## Fe2B (I4/mcm)
DFT-r2SCAN results
remark: doubtful: it includes the strain energy of another functional's geometry
ΔEf: -0.22 eV/atom
experiment: formation enthalpy = -17 kcal/mol (298 K)

## W2S3Te (Pmn21)
r2SCAN+D3(BJ) results
ΔEf: -0.74 eV/atom

## ordered Mg0.5Zn0.5HfO3 (R3)
DFT-r2SCAN results
remark: doubtful: it includes the strain energy of another functional's geometry
ΔEf: -3.14 eV/atom

## SrCa2Hg3 (P-3m1)
DFT-PBE results
remark: doubtful: it includes the strain energy of another functional's geometry
ΔEf: -0.52 eV/atom

## W4Mo3N7 (P-6m2)
MACE-MPA-0 (machine-learned potential) results
ΔEf: -0.33 eV/atom

## Ru2ZnGe (P4/mmm)
DFT-PBEsol results
ΔEf: -0.12 eV/atom

## Nb4FeSe8 (C2/m), 2D sheet, 1-layer slab
PET-OMat-S (machine-learned potential) results
remark: doubtful: it includes the strain energy of another functional's geometry
ΔEf: -0.76 eV/atom

## WTe2 (Pmn21), 2D sheet, 1-layer slab
MACE-MPA-0 (machine-learned potential) results
remark: doubtful: it includes the strain energy of another functional's geometry
ΔEf: -0.13 eV/atom

## ZrTiMoN3 (Pm)
DFT-PBE results
ΔEf: -1.21 eV/atom

## ordered MgSe0.25S0.25Te0.5 (Pm)
PET-MAD-S 1.6 (machine-learned potential) results
ΔEf: -1.29 eV/atom

## GeSi2N4 (R3m)
PET-OMAD-S (machine-learned potential) results
ΔEf: -0.83 eV/atom

## TiSn3Si4S16 (I-4m2)
PET-MAD-S 1.6+D3(BJ) (machine-learned potential) results
ΔEf: -0.70 eV/atom